OH-terminated α-quartz SiO₂(0001) (geminal silanols, 9.7 OH/nm²), etch step (*O)Si(OH)3 + H2O(g) + NH3(g) → *OH + NH3(g) + Si(OH)4(g) (H2O breaking the last Si-O back bond, with NH3 as the proton's relay; once the site has reacted with 1 H2O), 1.44 nm² slab model
functional: HSE06-D3(BJ)//r²SCAN+rVV10
remark: r2SCAN+rVV10 missed its lab check on barriers; other bonds change too
transition-state energy relative to the adsorbed products: 0.49 eV
effective barrier (largest energy rise from an earlier to a later state along the pathway, including desorption): 2.12 eV

hydroxylated monoclinic HfO₂(001) surface with a bridging OH density of 7.6 nm⁻², reaction O-H* + TaCl5 → O-TaCl4* + HCl (first ligand exchange), lateral cell area of 1.06 nm²
functional: RPBE//r²SCAN+rVV10
remark: r2SCAN+rVV10 missed its lab check on barriers; a lower path may exist; other bonds change too
barrier for the back reaction of the adsorbed products: 0.60 eV

Si(100)(2×1)-Cl, one Cl atop each dimer atom, etch step (*Si)SiCl3 + HCl(g) → *SiH + SiCl4(g) (HCl breaking the last Si-Si back bond; once the site has reacted with 2 Cl2; Ge in place of one of the site's Si neighbours), A = 1.18 nm² per surface cell
functional: HSE06-D3(BJ)//r²SCAN+rVV10
remark: r2SCAN+rVV10 missed its lab check on barriers; a barrierless path may exist; a higher saddle may lie on the way; a lower path may exist; includes the strain of a crowded layer; other bonds change too; the saddle covers only a later part of the step; the saddle covers only part of the step
ETS − E_products(ads): 3.21 eV

a regular O atom near the interface of amorphous HfO2 on amorphous In3GaZn2O8, 4.0 Å into the amorphous In3GaZn2O8 from interface 1, total charge +1, reaction: O-H → H on another O, sought towards the channel's middle
functional: HSE
remark: one path at one site in one model; the products have a lower arrangement; not checked against measurements
energy of the transition state relative to the final state: 0.47 eV
reaction energy: -0.26 eV

Si dangling bond backed by two C and one N near the nitrided SiO₂/4H-SiC(11-20) interface, 0.6 Å into the 4H-SiC from interface 1, total charge 0, reaction: Si-H + HF → Si-F + H2
functional: HSE
remark: one path at one site in one model; an end point may not be fully relaxed; the products have a lower arrangement; not checked against measurements
energy of the transition state relative to the final state: 1.82 eV
reaction energy: -0.53 eV

Si dangling bond backed by two Si and one O near the SiO₂/Si₀.₇₅Ge₀.₂₅(001) interface, with the Si₀.₇₅Ge₀.₂₅ strained to Si, 0.7 Å into the Si0.75Ge0.25 from interface 2, total charge +1, reaction: Si-H → bare Si + H in a nearby bond
functional: HSE
remark: one path at one site in one model; this method missed its lab check
energy of the transition state relative to the final state: 0.74 eV

GaN(0001), with three Cl for every four top Ga atoms, etch step *GaCl + *N + HF(g) + HF(g) → *GaCl-F + *N-H + HF(g) (HF splitting its H-F bond over GaCl and N, with a second HF as the proton's relay), at one NGa₄ unit with initial-state N–Ga distances of 1.93, 1.94, 1.95 and 1.98 Å, lateral cell area 1.05 nm²
functional: RPBE//r²SCAN+rVV10
remark: not checked against measurements; a higher saddle may lie on the way; other bonds change too; the polar slab has an unscreened field; the product isn't quite the equation's; the saddle covers only a later part of the step; the saddle covers only part of the step
reverse activation barrier relative to an intermediate: 0.78 eV

otherwise H-covered Si(001) with a (2×1) reconstruction, reaction SiH3* + H* → SiH2* + H2(g) (elimination from an adsorbed fragment; the group's H leaves with the other site's H) at the two atoms of one dimer (Ge-SiH3 and Ge-H), lateral cell area of 2.36 nm²
functional: rev-vdW-DF2//r²SCAN+rVV10
remark: not checked against measurements; a spin crossing wasn't calculated; a structure isn't fully relaxed; its electronic state is in doubt; the path's product lies well above the lowest
barrier for the back reaction of the adsorbed products: 0.00 eV

a regular Si-O bond near the interface of amorphous SiO2 on amorphous InGaZnO4 (model 2), 2.1 Å into the amorphous SiO2 from interface 1, total charge 0, reaction: Si-O + H2 → Si-H + H-O
functional: HISS
remark: one path at one site in one model; may include a change elsewhere in the stack; not checked against measurements
energy of the transition state relative to the final state: 0.90 eV

a Si dangling bond (backed by one Ge, one O and one Si) near the interface of HfO2/SiO2 on Si0.75Ge0.25(001) strained to Si, 0.6 Å into the Si0.75Ge0.25 from interface 1, the upper (001) face of Si0.75Ge0.25 against SiO2, total charge +1, reaction: Si-H → bare Si + H in a nearby bond
functional: HISS
remark: one path at one site in one model; the same calculation in HSE06 missed its lab check
energy of the transition state relative to the final state: 0.91 eV

Ru(0001) whose terrace holds 1.0 Br atoms per nm², etch step *RuBr + *Br → RuBr2(g) (the Ru is an adatom, and takes Br from the terrace), A = 1.01 nm² per surface cell
functional: rev-vdW-DF2//r²SCAN+rVV10
remark: not checked against measurements; a higher saddle may lie on the way
ETS − E_products(ads): 0.22 eV

a Ga dangling bond (backed by three N) near the interface of SiO2 on GaN(1-100), 0.7 Å into the GaN from interface 1, total charge 0, reaction: Ga• + H2 → Ga-H + H
functional: r²SCAN+rVV10
remark: one path at one site in one model; the end was held apart, and is no minimum; a doubtful saddle; no saddle lies above both ends; not checked against measurements
energy of the transition state relative to the final state: 0.00 eV

dangling bond on an N atom bonded to three Ga, near Si₃N₄/polar-GaN interfaces, 0.9 Å into the GaN from interface 2, the N face, (000-1), of GaN against Si3N4, total charge 0, reaction: N• + H2 → N-H + H
functional: HSE
remark: one path at one site in one model; the released atom ends up bonded, not free; not checked against measurements
energy of the transition state relative to the final state: 1.19 eV

bare alpha-Al₂O₃(0001), ligand transfer O* + CCl4 → O-CCl3* + Cl*, which hands Cl to a top Al atom (originally bonded to 3 O), A = 1.37 nm² per surface cell
functional: r²SCAN+rVV10
remark: not checked against measurements; other bonds change too; the saddle may be that of another motion
activation barrier in the reverse direction: 2.61 eV

β-Si3N4(0001) with 6.0 NH2 and 6.0 NH per nm², etch step (*N)2(*NH)SiBr + HF(g) + H2O(g) → (*N)2SiBrF···*NH2 + H2O(g) (HF adding across the Si-N back bond (to *NH), with H2O as the proton's relay), 1.50 nm² cell
functional: HSE06-D3(BJ)//r²SCAN+rVV10 with a ωB97M-V cluster correction
remark: r2SCAN+rVV10 missed its lab check on barriers; other bonds change too; the product isn't quite the equation's
transition-state energy relative to the adsorbed products: 2.38 eV

N(Si)2 dangling-bond defect near the Si(001)/Si₄O₅N₂ interface, 4.6 Å into the amorphous Si4O5N2 from interface 2, total charge 0, reaction: N• + H2 → N-H + H
functional: HSE
remark: one path at one site in one model; not checked against measurements
energy of the transition state relative to the final state: 0.79 eV

regular network O atom close to the interface of amorphous HfO₂ on amorphous InGa₃Zn₂O₈, 6.3 Å into the amorphous InGa3Zn2O8 from interface 2, total charge +1, reaction: O-H → H on another O, sought towards the channel's middle
functional: r²SCAN
remark: one path at one site in one model; the products have a lower arrangement; not checked against measurements
energy of the transition state relative to the final state: 0.73 eV

otherwise H-covered 4H-SiC(0001) with bilayer steps, reaction F* + H* → HF(g) (recombinative desorption) at two neighbouring atoms of a step's edge (C-F and C-H), 2.62 nm² cell
functional: r²SCAN+rVV10
remark: this method missed its lab check on barriers; a higher saddle may lie on the way; a spin crossing wasn't calculated; its electronic state is in doubt; other bonds change too; the surface rearranged as it relaxed
barrier for the back reaction of the adsorbed products: 0.85 eV

otherwise H-covered Ge(001) with a (2×1) reconstruction, reaction BH3(g) → BH2* + H* (dissociative adsorption) at the two atoms of one dimer (bare Ge and bare Ge), lateral cell area of 2.56 nm²
functional: r²SCAN+rVV10
remark: this method missed its lab check on barriers; other bonds change too
ΔE‡_rev: 0.28 eV

normal Si–Si bond in the vicinity of the Si₀.₅Ge₀.₅(001)/SiO₂ interface (Si₀.₅Ge₀.₅ at the in-plane lattice constant of Si), 1.6 Å into the Si0.5Ge0.5 from interface 1, total charge 0, reaction: Si-Si + H2 → Si-H + H-Si
functional: r²SCAN+rVV10
remark: one path at one site in one model; not checked against measurements
energy of the transition state relative to the final state: 1.54 eV

dangling bond on an As atom back-bonded to one As, one Ga and one In, near the interface between Al₂O₃ and In₀.₅Ga₀.₅As(001) terminated by As, 1.4 Å into the In0.5Ga0.5As from interface 2, the lower As-terminated (001) face of In0.5Ga0.5As against Al2O3, total charge 0, reaction: among the atoms of As• + H2O, a step that breaks O-H and forms As-H
functional: LC-ωPBE
remark: one path at one site in one model; a more direct path may be much lower; not checked against measurements
energy of the transition state relative to the final state: 0.44 eV

ordinary Zn–O bond in the vicinity of the interface of amorphous Al₂O₃ on amorphous InGaZn₄O₇, 0.1 Å into the amorphous InGaZn4O7 from interface 2, total charge 0, reaction: Zn-O + H2O → Zn-OH + H-O
functional: r²SCAN
remark: one path at one site in one model; the bonds that change differ from those named; an end point may not be fully relaxed; more than one step, with one saddle converged; the path dips below its end; not checked against measurements
energy of the transition state relative to the final state: 0.80 eV

(110) NiAl with 1.1 Cl nm⁻² on its terrace, etch step *NiCl + *Cl → NiCl2(g) (the Ni is an adatom, and takes Cl from the terrace), A = 0.92 nm² per surface cell
functional: RPBE//r²SCAN+rVV10
remark: not checked against measurements; a structure isn't fully relaxed; the saddle may be that of another motion
ETS − E_products(ads): 0.14 eV

a Si dangling bond (backed by three Si) near the interface of SiO2 on Si(001), 0.7 Å into the Si from interface 2, total charge 0, reaction: Si-H → bare Si + H on a nearby anion
functional: RPBE
remark: one path at one site in one model; the end is hardly a minimum; the same calculation in HSE06 missed its lab check
energy of the transition state relative to the final state: 0.00 eV
reaction energy: 2.17 eV